K5RbAs2 (#156) / r2SCAN / CBM effective mass 0.15 m_0
Ga4B3As7 (R3) / MS0 / CBM effective mass 0.31 m_0
HgZn2CdSe4 (#82) / HSE06 / CBM effective mass 0.10 m_0
Cd3SSe2 (#156) / HSE06 / CBM effective mass 0.13 m_0
WSr3O6 (#225), at p = 3 GPa / PBEsol / CBM effective mass 0.74 m_0
Zn2Mg4Ba3Sb6 (#157), -1.6% uniaxial deformation along [11-20] / r2SCAN / CBM effective mass 0.32 m_0
AgBC4N4 (#215), at p = 1.5 GPa / vdW-DF-cx / CBM effective mass 2.77 m_0
Pb5Se2I6 (#12) / r2SCAN+rVV10 / CBM effective mass 0.45 m_0